Calculated properties

compound; space group; system; functional; remark; result
SiO2(101) surface in the α-cristobalite phase with a silanol number of 4.9 OH/nm² (single silanols); -; "etch step (*O)2GeF2 + HF(g) + H2O(g) → (*O)GeF3 + *OH + H2O(g) (HF breaking the Ge-O back bond, with H2O as the proton's relay; once the site has reacted with 1 HF; Ge in place of the reacting Si atom), 1.63 nm² surface cell"; rev-vdW-DF2//r²SCAN+rVV10; "not checked against measurements; other bonds change too"; reaction energy from separated reactants to separated products at the most favorable site found -0.28 eV
monoclinic hafnium(IV) oxide; P21/c; substitutional Mn on the Hf site, defect charge -2, spin moment 5 μB, concentration 1·10²⁰ cm⁻³, RTA solution at T = 300 K, neglecting scattering by free electrons and holes; HSE06 (partly with r²SCAN force constants) + T-matrix and Boltzmann transport; "the same calculation in r2SCAN missed its lab check on dopants that give free carriers; the defect's scattering is probably a little low; leaves out scattering by the defect's spin or reorientation; the host's anharmonic force constants fit less well than usual"; "frequency up to which the spectral thermal conductivity integrates to 50% of κ_lat 2.2 THz; phonon mean free path ℓ at which the normalised accumulated κ is 50% 39 nm"
clean Mo(110) surface; -; band of the torsion of CH3 bonded to three Mo (one mode per cell) at the reacting site after the step OMe* → O* + CH3* (earlier: OMe is adsorbed alone), cell area 1.1 nm²; PBEsol; "not checked against measurements; the product may have lower forms"; infrared band strength per cell for out-of-plane polarisation 0.0 km/mol
elementary step SiH3N(CH3)2* → SiH2N(CH3)2* + H* on CoSi2(111) (Si termination) with N,N'-diisopropylacetamidinate pre-adsorbed at 1.3 per nm²; -; 1.49 nm² cell, iPr-amd: N,N'-diisopropylacetamidinate; r²SCAN+rVV10//rev-vdW-DF2; "the same calculation in rev-vdW-DF2 missed its lab check on clean surfaces' barriers; any barrier to entering the layer is left out"; apparent activation barrier, referenced to the gas-phase reactant -0.01 eV
diffusion of nitrogen atoms along the Σ9 coincidence-site-lattice symmetric tilt boundary (114)[1-10] in fcc rhodium; -; -; RPBE; the same calculation in r2SCAN missed its lab check; "N interstitial migration barrier along [1-10] 0.97 eV; N interstitial migration barrier along [22-1] 1.78 eV"
hexagonal lanthanum sesquioxide; P-3m1; substitutional N on the O site, M_tot = 0 μ_B at q = +7, M_tot = 1 μ_B at q = +6, metastable state at q = +7; r2SCAN; "it has rearranged away from the named sites; one charge is never the lowest (negative U); an unsure charge correction; one charge would lose its carrier to a band; such energies were too low in their lab check"; vertical emission energy for radiative electron capture at charge state +7 3.50 eV
MgAl2O4 spinel; Fd-3m; Se on O's site; G₀W₀@r²SCAN + r²SCAN relaxation energies; "the host's gap may be too narrow; not converged with the cell's size; not checked against measurements"; (+1/0) charge transition level above the VBM 2.81 eV
GaN (gallium mononitride); -; substitutional Mn on the Ga site adjacent to substitutional S on the N site, M_tot = 4 μ_B at q = +1, M_tot = 5 μ_B at q = 0, metastable state at q = +1; HSE06; -; "offset ΔQ of the potential energy curve minima for charge states +1 and 0 1.58 amu^½ Å; max. atomic displacement, +1/0 0.17 Å"
AlCl2I(a) → AlClI(a) + Cl(a) on the Al-terminated (100) face of NiAl; -; -; optB88-vdW//rev-vdW-DF2; this method puts whole depositions too far uphill; energy change of the surface reaction, each species adsorbed on its own -0.03 eV
theta-aluminum(III) oxide; -; Zr_i migration, path: the lowest for long-range travel along one line, charge +2; HSE06; "a rival form or path lies close; not checked against measurements"; "minimum eigenvalue of ΔPij = Pij(saddle) − ⟨Pij(ground state)⟩, averaged over orientations, P being the elastic dipole tensor (positive for expansion) -11.5 eV; ΔP2 (ΔP1 ≤ ΔP2 ≤ ΔP3), principal values of the saddle-point elastic dipole minus the orientation-averaged ground-state dipole, positive = expansive -6.0 eV; largest principal value of the saddle-point elastic dipole tensor relative to the orientationally averaged ground-state dipole tensor (positive for lattice expansion) 10.9 eV"
Ru (elemental ruthenium); P63/mmc; zirconium atoms randomly occupying ruthenium lattice sites, c = 12.0/100 per lattice site, no phonons, direction-averaged; r²SCAN + Kubo-Greenwood on PBEsol geometries; -; "ρ_res 53.5 μΩ·cm; ρ_res/c (c = defect concentration) 4.5 μΩ cm per % of sites"
AuAl2 (gold dialuminide); Fm-3m; interstitial N atom adjacent to a vacant Al site; r2SCAN; "not checked against measurements; a lower pair with a displaced host atom isn't counted; only metastable, as the same atoms are lower as a pair"; "relative formation energy of N (most stable site = 0) under extreme Au-rich conditions, at which a native defect forms at no energy cost 0.49 eV; relative formation energy of N (most stable site = 0) under extreme Al-rich conditions, at which a native defect forms at no energy cost 2.53 eV; relative formation energy of N (most stable site = 0) at chemical potentials midway between the two limits 1.15 eV"
Ge(100)-(2×1) with every dimer capped by one OH and one H, the OH groups aligned on one side of the row; -; "Si atom (in Cl3Si; bonded to 3 Cl, and to O of the surface) of reacted SiHCl3 (split into Cl3HOSi (with OH from the slab, with no bond to the surface) and H (on Ge)), surface coverage 0.78 nm⁻²"; r²SCAN+rVV10; other products may be lower; "min. Si-Cl bond distance 2.03 Å; maximum bond distance r_max(Si–Cl) 2.04 Å; distance from adsorbate Si to the bonded surface O atom 1.60 Å; vertical distance above the highest heavy atom of the adsorbate-free surface 1.7 Å"
monoclinic zirconium(IV) oxide; P21/c; substitutional La on the Zr site, charge +2, spin 3/2, about C1 symmetry, nucleus: Zr with 7 O at 2.03 to 2.33 Å, 9.43 Å from the atom with the most spin; PBEsol on HSE06 geometries; "a lower, rearranged state exists; the isotropic part lacks core polarization"; b(⁹¹Zr) (axial hf coupling, A∥ = a + 2b) -1.53 MHz
rutile tin(IV) oxide; -; substitutional Pd on the Sn site, spin-polarized, total moment 1 μB at charge state +1 and 0 μB at charge state 0; HISS; such barriers missed their lab check, and real ones can be far lower; "classical electron capture barrier at charge +1 from the configuration coordinate diagram 0.93 eV; activation barrier for capture of an electron at charge +1, Marcus model 0.95 eV; height of the crossing point above the initial-state minimum in the configuration coordinate diagram, hole capture at q = 0 0.02 eV; hole capture barrier from Marcus theory (initial charge state 0) 0.02 eV"
B at the [1-10] Σ19 (331) symmetric tilt GB in fcc Cu; -; interstitial, 0.9 solute atoms/nm²; r²SCAN + Landauer transport; "this method missed its lab check on pure metals' clean boundaries; may not be converged"; "solute-induced increase in specific grain boundary resistance 0.001 fΩ m²; resistance-area product 0.256 fΩ m²; mean electron reflectance 22.8 %; conductance per area from the Landauer formula 0.8922 ×10¹⁵ S/m²"
h-boron nitride; -; antisite N on the B sublattice, at the measured lattice, charge -1, spin 1/2, about Cs symmetry, nucleus: B with 3 N at 1.44 to 1.46 Å, 4.45 Å from the atom with the most spin, mean of 2 alike; PBEsol on HSE06 geometries; a lower, rearranged state exists; "¹¹B isotropic HFCC 2.14 MHz; ¹¹B anisotropic hyperfine constant b (A∥ = a + 2b) 0.40 MHz; e²qQ/h for ¹¹B 3.36 MHz; atomic spin population (Voronoi partitioning) 0.003 electrons"
clean Ir(111) surface; -; "C atom (bonded to 3 H and C; one of 3 alike) of intact adsorbed dicobalt hexacarbonyl tert-butylacetylene, surface coverage 0.63 nm⁻²"; r²SCAN ΔSCF on r²SCAN+rVV10 geometries; "not checked against measurements; partly dissociated, with a bond stretched by over 18%; at best metastable, as a reacted form is lower"; "core-level C 1s binding-energy shift (relative to C bonded to 3 H and C in gaseous CCTBA, after adding the adsorbate-free surface's work function) -1.48 eV; initial-state part of the C 1s shift (relative to C bonded to 3 H and C in gaseous CCTBA, after adding the adsorbate-free surface's work function) 0.51 eV; final-state (screening) part of the C 1s shift (relative to C bonded to 3 H and C in gaseous CCTBA, after adding the adsorbate-free surface's work function) -1.99 eV"
hydrogen adatom on Al-terminated RuAl(100) bearing 16.1 preadsorbed hydrogen atoms per square nanometre; -; surface cell area 1.61 nm²; rev-vdW-DF2; "this method missed its lab check on clean surfaces; the layer rearranges into a higher form than its reference, and a lower one may exist; the clean surface's cell may differ in width"; adsorption energy difference from the bare surface (positive if weaker) -0.08 eV
Al(N(CH3)2)2Cl adsorbed on Al/Cu-terminated η2-CuAl(001) (axes b < c < a); -; -; RPBE//rev-vdW-DF2; the same calculation in rev-vdW-DF2 missed its lab check on binding energies; "harmonic ΔG_ads at 200 °C, 10 Pa 0.01 eV; harmonic ΔG_ads at 300 °C, 10 Pa 0.34 eV; harmonic ΔG_ads at 400 °C, 10 Pa 0.66 eV"
Si (elemental silicon); -; substitutional Pt adjacent to an interstitial F atom, ground-state configuration in each charge state; HSE06; -; "(0/-1) charge transition level above the VBM 0.74 eV; pressure coefficient of the (0/-1) transition level relative to the valence band maximum -34 meV/GPa; shift per unit pressure of the (0/-1) trap depth measured from the conduction band edge, EC − ET 16 meV/GPa"
4H-SiC(0001) with an overlayer of Al2O3; -; "Al atom (bonded to 3 O at 1.83 to 1.84 Å and 1 Al at 2.74 Å; 1.6 Å from the defect's centre; 4.3 Å into the amorphous Al2O3 from the interface at the Si face (0001) of 4H-SiC) at an O vacancy (charge 0; 2.9 Å into the amorphous Al2O3 from the interface at the Si face (0001) of 4H-SiC) in a stack"; HSE06; one small model of the interface; Al IAO charge (ground state) 0.85 e
NH2/NH-terminated β-Si3N4(0001) (6.0 and 6.0 nm⁻², respectively); -; reaction N-H* + GeF4 → N-GeF3* + HF (first ligand exchange), 1.50 nm² supercell; HSE06-D3(BJ)//r²SCAN+rVV10 with a CCSD(T) cluster correction; r2SCAN+rVV10 missed its lab check on barriers; "barrier height ΔE‡ referenced to the adsorbed reactant state 1.04 eV; energy of the transition state with respect to the infinitely separated reactants -0.28 eV; backward activation energy from the adsorbed product complex 0.33 eV; overall barrier for reaction and desorption, taken as the largest uphill energy difference from any earlier to any later state 1.04 eV"
fourth transition state in the aqueous cleavage of the Si-N bond of Si(OH)3-NHSiH3 (a cluster model of silicon nitride) by F⁻; -; "4 further explicit waters, etchant at 1 mol/L, associative path; at this point: Si-N breaks"; ωB97M-V/SMD//B3LYP-D4; -; "Wiberg bond index of the Si–N bond to the leaving group 0.21; IAO atomic charge at the Si centre 1.89 e; IAO partial charge of the leaving nitrogen atom -0.97 e"
Si3H8* → SiH3SiH2* + SiH3* on Cp-precovered (1.9 nm⁻²) Co/Si-terminated CoSi(100); -; surface cell area 1.56 nm²; r²SCAN+rVV10//rev-vdW-DF2; "the same calculation in rev-vdW-DF2 missed its lab check on clean surfaces' barriers; the slab's lower magnetic state isn't used"; "activation energy of the reverse reaction from the separately adsorbed products 1.36 eV; apparent activation barrier, referenced to the gas-phase reactant -3.12 eV"